First-principles data

[EAM (force field)] MgPdAg4Au2 (No. 69): mixing energy relative to MgPdAu6 and MgPdAg6 in the I4/mmm structure = 2.751 meV per atom